First-principles data

At the DFT (r2SCAN) level, Pd9SnBi2 (P4/mmm) shows an interband ε2 (3 eV) of 11 and an interband ε2 (5 eV) of 7.1. At the DFT (r2SCAN) level, RbP2IO8 (C2/m) shows a mean Bader basin volume (Rb) of 27.2 Å³, a mean Bader basin volume (P) of 3.0 Å³, a mean Bader basin volume (I) of 12.6 Å³ and a mean Bader basin volume (O) of 16.6 Å³. At the r2SCAN+rVV10 level, Rb4Pm3HoS8 (R-3m) shows a volume of 28.1 Å³ per atom. According to DFT (r2SCAN), ZnSnGe2O6 (C2/c) has a distance to the next valence band of 0.38 eV.